First-principles data

ωB97M-V//ωB97X-D3(BJ) gives the gas-phase ligand-exchange reaction TiI₄ + BCl₃ → TiClI₃ + BCl₂I (remark: not checked against measurements) a singlet TS enthalpy at 298 K with respect to the isolated reactants (step 2 of 2) of 53.3 kJ mol⁻¹. r²SCAN-D4//ωB97X-D3(BJ) gives the gas-phase oxygen transfer Ir(acac)(CO)2 + N2O → IrO(acac)(CO)2 + N2 (acac: acetylacetonate) (remark: the same calculation in ωB97M-V missed its lab check on activation energies) a singlet TS enthalpy at 298 K with respect to the isolated reactants (step 1 of 2) of 157.1 kJ mol⁻¹. r²SCAN-D4//ωB97X-D3(BJ) gives the gas-phase ligand exchange WH2Cp2 + AlH3 → WH3Cp + AlH2Cp (remark: not checked against measurements; one step's saddle wasn't found in DFT; strong spin-orbit coupling is left out) a singlet TS enthalpy at 298 K with respect to the isolated reactants (step 1 of 2) of 46.6 kJ mol⁻¹. ωB97M-V//ωB97X-D3(BJ) predicts that the gas-phase ligand exchange WOCl4 + Al(N(CH3)2)3 → WO(N(CH3)2)Cl3 + Al(N(CH3)2)2Cl (remark: not checked against measurements) has a singlet TS enthalpy at 298 K with respect to the isolated reactants (step 2 of 2) of -111.0 kJ mol⁻¹. PW6B95-D3(BJ)//ωB97X-D3(BJ) gives the gas-phase ligand exchange Pt(acac)2 + SiH2Cl2 → Pt(acac)Cl + SiH2ClOC(CH3)(CHC(CH3)(O)) (acac: acetylacetonate) (remark: not checked against measurements) a singlet TS enthalpy at 298 K with respect to the isolated reactants (step 1 of 2) of 106.8 kJ mol⁻¹. ωB97M-V//ωB97X-D3(BJ) predicts that the gas-phase ligand exchange TiCpCl3 + Al(CH3)3 → Ti(CH3)CpCl2 + Al(CH3)2Cl (remark: not checked against measurements) has a singlet TS enthalpy at 298 K with respect to the isolated reactants (step 1 of 2) of -3.4 kJ mol⁻¹. r²SCAN-D4//ωB97X-D3(BJ) gives the gas-phase reaction of Ru(CO)$_3$ with H$_2$ giving the oxidative-addition product RuH$_2$(CO)$_3$ (remark: the same calculation in ωB97M-V missed its lab check on activation energies) a singlet TS enthalpy at 298 K with respect to the isolated reactants (step 2 of 2) of -71.2 kJ mol⁻¹. PW6B95-D3(BJ)//ωB97X-D3(BJ) gives the gas-phase reaction of Fe(CO)$_4$ with H$_2$ giving the oxidative-addition product FeH$_2$(CO)$_4$ (remark: the same calculation in ωB97M-V missed its lab check on activation energies) a singlet TS enthalpy at 298 K with respect to the isolated reactants (step 2 of 2) of -42.0 kJ mol⁻¹. r²SCAN-D4//ωB97X-D3(BJ) gives the gas-phase ligand exchange Ir(EtCp)(chd) + Al(CH3)3 → Ir(CH3)(chd) + Al(EtCp)(CH3)2 (chd: 1,3-cyclohexadiene) (remark: not checked against measurements) a singlet TS enthalpy at 298 K with respect to the isolated reactants (step 1 of 2) of 74.8 kJ mol⁻¹. PW6B95-D3(BJ)//ωB97X-D3(BJ) predicts that the gas-phase reaction HfCp2Cl2 + HOSiH2OSiH2OH → Hf(OSiH2OSiH2OH)CpCl2 + CpH (path: direct proton transfer from the second OH; second reactant: a molecular model of a pair of neighbouring silanols; surface modeled: silica) (remark: not checked against measurements; part of the path wasn't followed, so the barrier may be higher; a far lower saddle may exist) has a singlet TS enthalpy at 298 K with respect to the isolated reactants (step 1 of 2) of 34.1 kJ mol⁻¹. ωB97M-V//ωB97X-D3(BJ) gives the gas-phase reaction Ru(C2H5)Cp(CO)2 + SiCl(OSiH3)3 → RuCpCl(CO)2 + Si(OSiH3)3(CH2CH3) (second reactant: a molecular model of a chloride; surface modeled: silica) (remark: not checked against measurements) a singlet TS enthalpy at 298 K with respect to the isolated reactants (step 1 of 2) of 159.8 kJ mol⁻¹. r²SCAN-D4//ωB97X-D3(BJ) predicts that gas-phase ligand exchange between Rh(CH$_2$CHCH$_2$)(CO)$_2$ and Al(CH$_3$)$_3$ to form Rh(CH$_3$)(CO)$_2$ and Al(CH$_2$CHCH$_2$)(CH$_3$)$_2$ (remark: not checked against measurements) has a singlet TS enthalpy at 298 K with respect to the isolated reactants (step 1 of 2) of 16.7 kJ mol⁻¹.